Calculated properties

According to PBEsol, a (100)-oriented Ni$_2$Pd$_5$ surface in I4/mmm, #139 (4.0 Å thin film) has a density of states within about 0.2 eV of the Fermi energy of 1.787 states/eV per atom, an electron spin polarization in an energy window around E$_F$ of -46.14 % and a largest local magnetic moment (spin contribution) of 0.948 Bohr magnetons.